Computed values

Within HISS, Si on C's site near the interface of SiO2 on the polar faces of 4H-SiC (5.8 Å into the 4H-SiC from interface 2, the C face, (000-1), of 4H-SiC against SiO2, at a site bonded to 4 Si) (remark: one site in one model; one charge is only metastable; the same calculation in HSE06 missed its lab check) is found to have a transition level above valence band of 4H-SiC (+2/+1) of -0.24 eV.